{"compound": "ordered Sn₃As₃.₅P₀.₅", "space_group": "C2, No. 5", "method": "r2SCAN+rVV10", "volume [Å³/atom]": 27}